When NiCo$_{3}$FeSe$_{5}$ (C2, monoclinic) is calculated with r2SCAN meta-GGA, the computed VBM–CBM gap is 0.00 eV. We ran r2SCAN meta-GGA on PaSi$_{2}$ (I4$_{1}$/amd, tetragonal) (non-spin-polarized) and found that its formation enthalpy is -0.52 eV/atom.